According to TASK, Mg2GeO4 (I-42d) (-1.5% biaxial strain in the (001) plane) has a computed energy gap of 5.68 eV. As measured, Mg2GeO4 (spinel, Fd-3m) has an optical gap of 5.1 eV (film, spectroscopic ellipsometry).

At the PBEsol level, MgHg<sub>3</sub>S<sub>4</sub> (Amm2) (remark: doubtful: the gap is so narrow that the bands may be crossed or inverted) shows a computed energy gap of 0.13 eV.

According to HSE06, Mo<sub>15</sub>Ta (Pm-3m) (ε<sub>biax</sub> = +1.5% in the (001) plane) has a computed energy gap of 0.00 eV.

At the HSE12s level, Mn2N (Pbcn) (spins ferromagnetic) shows a computed energy gap of 0.00 eV.